| Compound | Space group | Case | Theory | Result |
|---|---|---|---|---|
| Ti2GeSi3 | C2, No. 5 | spin-orbit: if heavy | r²SCAN | phonon-limited resistivity at 300 K along the best direction in r2SCAN, with any correction for spin-orbit coupling 11.43 μΩ cm; ratio of the highest to the lowest resistivity by direction in r2SCAN, with any correction for spin-orbit coupling 1.13; phonon-limited resistivity at 77 K by Ziman's formula 1.00 μΩ cm; rise of the phonon-limited resistivity with temperature at 300 K in r2SCAN, with any correction for spin-orbit coupling 0.410 % per K; Drude lifetime of the electrons at 300 K in r2SCAN, with any correction for spin-orbit coupling 14.4 fs; plasma energy in r2SCAN, with any correction for spin-orbit coupling 5.24 eV |
| LiPd2Be15 intermetallic | R-3m, No. 166 | - | r²SCAN | phonon-limited resistivity at 300 K along the best direction in r2SCAN, with any correction for spin-orbit coupling 14.08 μΩ cm |